DFT results

Q: What does DFT-HSE06 give for Co2ZrGe2 (space group I4/mmm) (remark: doubtful: it includes the strain energy of another functional's geometry)?
A: The ΔHf is -0.34 eV atom⁻¹.

Task: estimate the DFT-r2SCAN result for Ag3CuLiZn4 (space group Imm2).
Answer: ΔHf -0.07 eV atom⁻¹

Q: What does DFT (LDA) give for UAuSn (space group P63/mmc) (remark: doubtful: it includes the strain energy of another functional's geometry)?
A: The ΔHf is -0.15 eV atom⁻¹.

Task: estimate the DFT-PBEsol result for ordered Ta1.75Nb1.25Cr (space group P-43m).
Answer: ΔHf 0.07 eV atom⁻¹

Q: What does r²SCAN+D3(BJ) give for a 2D sheet of Pt2S3Se3V (space group Cm) (1 layer)?
A: The ΔHf is -0.49 eV atom⁻¹.

Q: What does DFT (LDA) give for AuCo2CuPt4 (space group P4mm) (remark: doubtful: it includes the strain energy of another functional's geometry)?
A: The ΔHf is -0.03 eV atom⁻¹.

Task: estimate the PET-MAD-S 1.6 (machine-learned potential) result for ordered Ba2Sn0.25Ge0.75P2 (space group P1).
Answer: ΔHf -1.03 eV atom⁻¹

Task: estimate the DFT-PBEsol result for BiCa2Mg2P2SbSr2 (space group Cm).
Answer: ΔHf -0.97 eV atom⁻¹

Task: estimate the DFT-r2SCAN result for In3Bi3SeS7 (space group Cm).
Answer: ΔHf -0.48 eV atom⁻¹

Q: What does AM05 give for ordered Al0.25In0.5Ga0.25Te0.25Se0.25S0.5 (space group Pm)?
A: The ΔHf is -0.45 eV atom⁻¹.

Task: estimate the BEEF-vdW result for CdS5Sn5Te (space group Cm) (remark: doubtful: it includes the strain energy of another functional's geometry).
Answer: ΔHf -0.45 eV atom⁻¹

Task: estimate the revTPSS result for BiIn2LaO6 (space group Pmn2_1) (remark: doubtful: it includes the strain energy of another functional's geometry).
Answer: ΔHf -1.97 eV atom⁻¹